Calculated properties

TlBi7Ga16O36 (Pm, #6) by r²SCANh => density 7.19 g/cm³